{"formula": "antiparallel ZrSe2 homobilayer with the stacking sequence AbC AcB", "case": "at +4% biaxial strain, sites lettered from the bottom, anions in capitals", "xc": "rev-vdW-DF2", "remark": "not checked against measurements; sensitive to the choice of valence shells", "interlayer spacing between the facing atomic planes [Å]": 3.072}
{"formula": "antiparallel SnSe2 homobilayer with the stacking sequence AbC AcB", "case": "at +4% biaxial strain, sites lettered from the bottom, anions in capitals", "xc": "rev-vdW-DF2", "remark": "not checked against measurements; sensitive to the choice of valence shells", "interlayer spacing between the facing atomic planes [Å]": 2.675}
{"formula": "a parallel bilayer of WSe2 in AbA BcB stacking", "case": "at -2% biaxial strain, sites lettered from the bottom, anions in capitals", "xc": "r²SCAN+rVV10", "remark": "not checked against measurements", "interlayer spacing between the facing atomic planes [Å]": 3.315, "electrostatic potential step (vacuum above minus below) [mV]": -40.6, "interlayer shear mode of rigid layers [cm-1]": 13.4, "interlayer breathing mode of rigid layers [cm-1]": 24.3, "splitting of the top two valence bands at K [meV]": 46, "mean electrostatic potential at the upper layer's atoms minus the lower's [mV]": -38.8}
{"formula": "a bilayer of H-MoSTe (S-Mo-Te from the bottom) on WSe2 in AbA BcB stacking", "case": "sites lettered from the bottom, anions in capitals, strained to a common lattice", "xc": "optB86b-vdW", "remark": "not checked against measurements; sensitive to the choice of valence shells", "interlayer spacing between the facing atomic planes [Å]": 3.020}
{"formula": "MoSe2 (bottom)/H-MoSTe (top) bilayer with AbA BaB stacking and Te-Mo-S planes in ascending order", "case": "sites lettered from the bottom, anions in capitals, strained to a common lattice", "xc": "LDA", "remark": "not checked against measurements", "interlayer spacing between the facing atomic planes [Å]": 3.191, "electrostatic potential step (vacuum above minus below) [mV]": -1255.8, "interlayer shear mode of rigid layers [cm-1]": 22.7, "interlayer breathing mode of rigid layers [cm-1]": 32.3}
{"formula": "bilayer of α-In2Se3 (fourfold side down) in AbBcA BcCaB stacking", "case": "sites lettered from the bottom, anions in capitals", "xc": "LDA", "remark": "not checked against measurements; rough, as the gap is nearly or fully closed; a layer's own planes slip at some shifts, so it may keep its form only by symmetry", "interlayer spacing between the facing atomic planes [Å]": 2.758, "electrostatic potential step (vacuum above minus below) [mV]": -2088.3, "interlayer shear mode of rigid layers [cm-1]": 15.4, "interlayer breathing mode of rigid layers [cm-1]": 22.0}
{"formula": "stack of two WSSe monolayers with opposing dipoles (S-W-Se/Se-W-S) in the AbA BcB arrangement", "case": "sites lettered from the bottom, anions in capitals", "xc": "r²SCAN+rVV10", "remark": "not checked against measurements", "interlayer spacing between the facing atomic planes [Å]": 3.334, "electrostatic potential step (vacuum above minus below) [mV]": -35.5, "interlayer shear mode of rigid layers [cm-1]": 14.1, "interlayer breathing mode of rigid layers [cm-1]": 25.8, "splitting of the top two valence bands at K [meV]": 44, "mean electrostatic potential at the upper layer's atoms minus the lower's [mV]": -34.0}
{"formula": "a parallel bilayer of SnS2 in AbC AbC stacking", "case": "sites lettered from the bottom, anions in capitals", "xc": "optB86b-vdW", "remark": "not checked against measurements; sensitive to the choice of valence shells", "interlayer spacing between the facing atomic planes [Å]": 2.928}
{"formula": "bilayer of PtSSe (S-Pt-Se from the bottom) on H-MoTe2 in AbA BaC stacking", "case": "sites lettered from the bottom, anions in capitals, strained to a common lattice", "xc": "optB86b-vdW", "remark": "not checked against measurements; sensitive to the choice of valence shells", "interlayer spacing between the facing atomic planes [Å]": 3.126}
{"formula": "a bilayer of α-In2Se3-type Ga2S3 (fourfold side down) in AbBcA CaAbC stacking", "case": "sites lettered from the bottom, anions in capitals", "xc": "r²SCAN+rVV10", "interlayer spacing between the facing atomic planes [Å]": 3.184, "interlayer shear mode of rigid layers [cm-1]": 15.3, "interlayer breathing mode of rigid layers [cm-1]": 29.3}
{"formula": "a parallel bilayer of BN in Ab Bc stacking", "case": "sites lettered from the bottom, anions in capitals", "xc": "rev-vdW-DF2", "remark": "not checked against measurements; sensitive to the choice of valence shells", "interlayer spacing between the facing atomic planes [Å]": 3.284}
{"formula": "a bilayer of α-In2Se3-type In2S3 (fourfold side up) on α-In2Se3-type In2S3 (fourfold side down) in AbBcA BcAaB stacking", "case": "sites lettered from the bottom, anions in capitals", "xc": "optB86b-vdW", "remark": "not checked against measurements; sensitive to the choice of valence shells", "interlayer spacing between the facing atomic planes [Å]": 2.856}
{"formula": "vdW bilayer of Ga2Se3 with α-In2Se3-type layers stacked AbBcA BaCcB and their four-coordinate sides pointing away from each other", "case": "sites lettered from the bottom, anions in capitals", "xc": "optB86b-vdW", "remark": "not checked against measurements; sensitive to the choice of valence shells", "interlayer spacing between the facing atomic planes [Å]": 3.104}
{"formula": "parallel-stacked bilayer MoS2 in AbA BcB registry", "case": "at +2% biaxial strain, sites lettered from the bottom, anions in capitals", "xc": "rev-vdW-DF2", "remark": "not checked against measurements; sensitive to the choice of valence shells", "interlayer spacing between the facing atomic planes [Å]": 2.988}
{"formula": "bilayer of GaSe-type In2SSe (Se-In-In-S from the bottom) on InSe in AbbA BccB stacking", "case": "sites lettered from the bottom, anions in capitals, strained to a common lattice", "xc": "rev-vdW-DF2", "remark": "not checked against measurements; sensitive to the choice of valence shells", "interlayer spacing between the facing atomic planes [Å]": 3.029}
{"formula": "antiparallel PtS2 homobilayer with the stacking sequence AbC AcB", "case": "at +2% biaxial strain, sites lettered from the bottom, anions in capitals", "xc": "optB86b-vdW", "remark": "not checked against measurements; sensitive to the choice of valence shells", "interlayer spacing between the facing atomic planes [Å]": 2.751}
{"formula": "antiparallel stack of one upper SnS2 layer and one lower GaSe layer with the AbbA BaC stacking pattern", "case": "sites lettered from the bottom, anions in capitals, strained to a common lattice", "xc": "optB86b-vdW", "remark": "not checked against measurements; sensitive to the choice of valence shells", "interlayer spacing between the facing atomic planes [Å]": 3.095}
{"formula": "parallel bilayer of GaSe-type AlTe on InSe in AbbA BccB stacking", "case": "sites lettered from the bottom, anions in capitals, strained to a common lattice", "xc": "rev-vdW-DF2", "remark": "not checked against measurements; sensitive to the choice of valence shells", "interlayer spacing between the facing atomic planes [Å]": 3.230}
{"formula": "bilayer of WSSe (Se-W-S from the bottom) on MoSSe (Se-Mo-S from the bottom) in AbA BaB stacking", "case": "sites lettered from the bottom, anions in capitals, strained to a common lattice", "xc": "LDA", "remark": "not checked against measurements", "interlayer spacing between the facing atomic planes [Å]": 2.985, "electrostatic potential step (vacuum above minus below) [mV]": -1263.7, "interlayer shear mode of rigid layers [cm-1]": 20.8, "interlayer breathing mode of rigid layers [cm-1]": 33.0}
{"formula": "monolayer MoSSe (Se-Mo-S from bottom to top) on monolayer MoSe2 with AbA BcB stacking", "case": "sites lettered from the bottom, anions in capitals, strained to a common lattice", "xc": "LDA", "remark": "not checked against measurements", "interlayer spacing between the facing atomic planes [Å]": 3.074, "electrostatic potential step (vacuum above minus below) [mV]": -775.1, "interlayer shear mode of rigid layers [cm-1]": 20.4, "interlayer breathing mode of rigid layers [cm-1]": 31.1}
{"formula": "an antiparallel bilayer of HfS2 in AbC AcB stacking", "case": "under a vertical pressure of 4 GPa, sites lettered from the bottom, anions in capitals", "xc": "LDA", "remark": "not checked against measurements", "interlayer spacing between the facing atomic planes [Å]": 2.574, "electrostatic potential step (vacuum above minus below) [mV]": 62.4, "interlayer shear mode of rigid layers [cm-1]": 22.1, "interlayer breathing mode of rigid layers [cm-1]": 54.7, "mean electrostatic potential at the upper layer's atoms minus the lower's [mV]": 42.3}
{"formula": "a parallel bilayer of PtS2 on H-MoTe2 in AbA BcA stacking", "case": "sites lettered from the bottom, anions in capitals, strained to a common lattice", "xc": "optB86b-vdW", "remark": "not checked against measurements; sensitive to the choice of valence shells", "interlayer spacing between the facing atomic planes [Å]": 3.014}
{"formula": "3R-like MoSi2N4 homobilayer with the stacking sequence AbBcBbA BcCaCcB", "case": "sites lettered from the bottom, anions in capitals", "xc": "rev-vdW-DF2", "remark": "not checked against measurements; sensitive to the choice of valence shells", "interlayer spacing between the facing atomic planes [Å]": 2.996}
{"formula": "parallel bilayer of ZrS2 on H-MoTe2 in AbA BcA stacking", "case": "sites lettered from the bottom, anions in capitals, strained to a common lattice", "xc": "rev-vdW-DF2", "remark": "not checked against measurements; rough, as the gap is nearly or fully closed; sensitive to the choice of valence shells", "interlayer spacing between the facing atomic planes [Å]": 3.112}
{"formula": "R-stacked bilayer H-MoTe2 in the AbA BcB configuration", "case": "under a vertical pressure of 1 GPa, sites lettered from the bottom, anions in capitals", "xc": "LDA", "remark": "not checked against measurements", "interlayer spacing between the facing atomic planes [Å]": 3.200, "electrostatic potential step (vacuum above minus below) [mV]": -84.8, "interlayer shear mode of rigid layers [cm-1]": 21.4, "interlayer breathing mode of rigid layers [cm-1]": 30.9, "splitting of the top two valence bands at K [meV]": 105, "mean electrostatic potential at the upper layer's atoms minus the lower's [mV]": -78.7}
{"formula": "AbA BcB-stacked parallel heterobilayer of MoSe2 atop WSe2", "case": "sites lettered from the bottom, anions in capitals, strained to a common lattice", "xc": "optB86b-vdW", "remark": "not checked against measurements; sensitive to the choice of valence shells", "interlayer spacing between the facing atomic planes [Å]": 3.180}
{"formula": "single-layer SnS2 stacked on single-layer GaS in the parallel AbbA BcA arrangement", "case": "sites lettered from the bottom, anions in capitals, strained to a common lattice", "xc": "r²SCAN+rVV10", "remark": "not checked against measurements", "interlayer spacing between the facing atomic planes [Å]": 3.149, "electrostatic potential step (vacuum above minus below) [mV]": -29.2, "interlayer shear mode of rigid layers [cm-1]": 16.7, "interlayer breathing mode of rigid layers [cm-1]": 31.3, "electron transfer from the lower layer to the upper [×10¹² cm⁻²]": 1.29}
{"formula": "a bilayer of MoSSe (S-Mo-Se from the bottom) in AbA CbC stacking", "case": "sites lettered from the bottom, anions in capitals", "xc": "r²SCAN+rVV10", "interlayer spacing between the facing atomic planes [Å]": 3.254, "interlayer shear mode of rigid layers [cm-1]": 14.0, "interlayer breathing mode of rigid layers [cm-1]": 29.6}
{"formula": "antiparallel stack of one upper PtSe2 layer and one lower GaSe layer with the AbbA BaC stacking pattern", "case": "sites lettered from the bottom, anions in capitals, strained to a common lattice", "xc": "rev-vdW-DF2", "remark": "not checked against measurements; sensitive to the choice of valence shells", "interlayer spacing between the facing atomic planes [Å]": 3.137}
{"formula": "anti-aligned SnS2-on-ZrS2 bilayer in the AbC AcB registry", "case": "sites lettered from the bottom, anions in capitals, strained to a common lattice", "xc": "optB86b-vdW", "remark": "not checked against measurements; sensitive to the choice of valence shells", "interlayer spacing between the facing atomic planes [Å]": 2.943}
{"formula": "parallel-aligned InSe homobilayer with AbbA-BccB stacking order", "case": "at +2% biaxial strain, sites lettered from the bottom, anions in capitals", "xc": "rev-vdW-DF2", "remark": "not checked against measurements; sensitive to the choice of valence shells", "interlayer spacing between the facing atomic planes [Å]": 2.971}
{"formula": "bilayer van der Waals heterostructure of PtSe2 on SnS2 with parallel AbC AbC stacking", "case": "sites lettered from the bottom, anions in capitals, strained to a common lattice", "xc": "LDA", "remark": "not checked against measurements", "interlayer spacing between the facing atomic planes [Å]": 2.553, "electrostatic potential step (vacuum above minus below) [mV]": -16.5, "interlayer shear mode of rigid layers [cm-1]": 27.3, "interlayer breathing mode of rigid layers [cm-1]": 29.3}